DFT results

According to r2SCAN ΔSCF on r2SCAN+rVV10 geometries, an I atom (bonded to Hf, and to Hf of the surface) of intact adsorbed HfI4 on fluorinated monoclinic HfO2(-111) surface (18.3 F/nm²) (surface coverage 0.76 nm⁻²) (remark: not checked against measurements; the surface is metastable, as it has a lower form; at best metastable, as a reacted form is lower; a bond of the surface opens) has a ΔBE(I 3d5/2) vs. I bonded to Hf in HfI4(g) of -0.86 eV, an initial-state term of ΔE_B(I 3d5/2) relative to I attached to Hf in HfI4 gas of 0.19 eV and a final-state contribution to the I 3d5/2 core-level shift relative to I bonded to Hf in gas-phase HfI4 of -1.05 eV.